Calculated properties

At the r2SCAN meta-GGA level, vacancy-assisted Be migration in Al1 Os1 (Pm-3m, cubic) (substitutional on the Os site, paired with V_Os) shows a q_Bader(Be) at the transition state of 1.58 e, a local magnetic moment on Be in the transition state of 0 μ_B, a relaxation volume ΔV_rel at the transition state of -0.4 Å³, a d_min(Be-Os) at the TS of 2.27 angstrom and a d_min(Be-Al) at the TS of 2.57 angstrom.

At the r2SCAN meta-GGA level, the point defect Be_Ru in ruthenium aluminide (Pm-3m, cubic) shows a Be Bader charge of 0.52 e, a magnetic moment on the Be atom of 0 μ_B, a relaxation volume of -1.5 Å³, a shortest beryllium-aluminum distance of 2.64 angstrom and a shortest beryllium-ruthenium distance of 2.90 angstrom.

At the r2SCAN meta-GGA level, Be_Si-N_C in 4H-silicon carbide (4H polytype, charge -1, on the Si site with 4 C at 1.89 to 1.90 Å and the C site with 4 Si at 1.88 to 1.90 Å, atom: Be with 3 C at 1.85 to 1.86 Å and 1 N at 2.09 Å, part of the defect) shows a net Bader charge on Be in the ground state of 1.64 e.

According to r2SCAN meta-GGA, migration of the Be interstitial in tungsten mononitride (Pm-3m, cubic) has a q_Bader(Be) at the transition state of 1.54 e, a local magnetic moment on Be in the transition state of 0 μ_B, a relaxation volume ΔV_rel at the transition state of 8.3 Å³, a d_min(Be-N) at the TS of 1.97 angstrom and a d_min(Be-W) at the TS of 2.03 angstrom.